## baddeleyite-type HfO₂, Zr-on-Hf substitution neighboring a W-on-Hf substitution, charge 0, spin 1, about C1 symmetry, nucleus: Hf with 7 O at 2.04 to 2.24 Å, 3.4 Å from the atom with the most spin
DFT-HSE06 results
remark: hardly checked against measurements for such a metal; the isotropic part lacks core polarization
isotropic hyperfine coupling constant of ¹⁷⁷Hf: 6.04 MHz
dipolar ¹⁷⁷Hf hyperfine coupling constant T (A∥ = a_iso + 2T): 0.23 MHz